First-principles data

ωB97X-D3(BJ) predicts that gaseous SiCl2(PMe3)⁻ (doublet, in loosely held pieces, anion of: dichloro(trimethylphosphine)silicon) has a ZPE of 3.168 eV.
ωB97X-D3(BJ) predicts that gaseous ScCl3(NMe3)⁻ (doublet, anion of: trichloro(trimethylamine)scandium) has a ZPE of 3.436 eV.
ωB97X-D3(BJ) predicts that gaseous MgCp(NEt2)⁺ (doublet, cation of: (cyclopentadienyl)(diethylamido)magnesium) has a ZPE of 6.051 eV.
ωB97X-D3(BJ) predicts that gaseous Mg(OH)(hfac)⁺ (doublet, cation of: (hexafluoroacetylacetonato)(hydroxo)magnesium) has a ZPE of 2.164 eV.
ωB97X-D3(BJ) gives gaseous SnH3(hmds)⁺ (doublet, cation of: (bis(trimethylsilyl)amido)trihydridotin) a ZPE of 6.843 eV.
ωB97X-D3(BJ) gives gaseous V(vinyl)4⁺ (triplet, rearranged, cation of: tetravinylvanadium) a ZPE of 4.658 eV.
ωB97X-D3(BJ) gives gaseous W(CO)5(thf)⁺ (doublet, cation of: pentacarbonyl(tetrahydrofuran)tungsten) a ZPE of 4.384 eV.
ωB97X-D3(BJ) predicts that gaseous YCl2(NMe2)⁻ (doublet, anion of: dichloro(dimethylamido)yttrium) has a ZPE of 2.247 eV.
ωB97X-D3(BJ) gives gaseous Pt(CO)2(py) (name: dicarbonyl(pyridine)platinum) a ZPE of 2.911 eV.
ωB97X-D3(BJ) predicts that gaseous LaH(iPr)2⁺ (doublet, cation of: hydridodiisopropyllanthanum) has a ZPE of 5.106 eV.